First-principles data

We ran r2SCAN on tetragonal yttrium molybdenum oxide (Y2MoO2) in I4/mmm (remark: not the ground state; doubtful) and found that its spin polarisation near the Fermi level is -36.53 %. When cubic LiAgZnIn intermetallic in F-43m is calculated with PBEsol, the bulk modulus K is 67 GPa. We ran HSE06 on rhombohedral francium yttrium selenide (FrYSe2) in R-3m (+0.8% uniaxial strain along [11-20]) and found that its volume per atom is 33.5 Å³/atom. When monoclinic SrH2PbO2BrCl in Cm (+1% uniaxial strain along [100]) is calculated with r2SCAN+SOC, the theoretical lowest direct band-gap energy E_dir is 3.473 eV.